DD-PBE0 on HSE06 geometries run on gallium nitride, (O_N + Li_Ga) complex, charge +1, spin 1, about C1 symmetry finished: summed spin population Σρ(Ga) = -0.03 electrons, summed spin population Σρ(Li) = 0.06 electrons, summed spin population Σρ(N) = 1.97 electrons, summed spin population Σρ(O) = 0.01 electrons
r2SCAN on HSE06 geometries run on monoclinic IGZO (P2/m), (Li_Zn + Ga_Zn) complex, Ga and Zn ordered in rows, charge +1, spin 1/2, about C1 symmetry finished: summed spin population Σρ(Ga) = -0.02 electrons, summed spin population Σρ(In) = 0.00 electrons, summed spin population Σρ(Li) = -0.01 electrons, summed spin population Σρ(O) = 1.01 electrons, summed spin population Σρ(Zn) = 0.01 electrons
r2SCAN on HSE06 geometries run on monoclinic gallium oxide, (Zn_Ga + Zn_Ga) complex, charge -1, spin 1/2, on the Ga site with 4 O at a mean 1.84 Å and the Ga site with 4 O at a mean 1.84 Å, about Cs symmetry finished: summed spin population Σρ(Ga) = -0.01 electrons, summed spin population Σρ(O) = 0.99 electrons, summed spin population Σρ(Zn) = 0.03 electrons
DD-PBE0 on HSE06 geometries run on gallium phosphide, (Si_Ga + O_P) complex, charge +1, spin 1/2, about Cs symmetry (remark: this charge is never the stable one) finished: summed spin population Σρ(Ga) = 0.61 electrons, summed spin population Σρ(O) = 0.09 electrons, summed spin population Σρ(P) = 0.28 electrons, summed spin population Σρ(Si) = 0.02 electrons
DD-PBE0 on HSE06 geometries run on bixbyite indium oxide, (Mo_In + Ga_In) complex, charge +2, spin 1/2, on the In site with 6 O at a mean 2.19 Å and the In site with 6 O at a mean 2.19 Å, about C1 symmetry finished: summed spin population Σρ(Ga) = 0.00 electrons, summed spin population Σρ(In) = 0.03 electrons, summed spin population Σρ(Mo) = 0.82 electrons, summed spin population Σρ(O) = 0.15 electrons